ZnInGaO₄ (R3m), Ge at the In position (Ge_{In}), ordered host, defect in charge state +1; r²SCAN; off-center displacement of Ge 0.00 angstrom
wurtzite BeO (P6₃mc), Ge at the Be position (Ge_{Be}), charge state +2; r²SCAN; off-center displacement of Ge 0.03 angstrom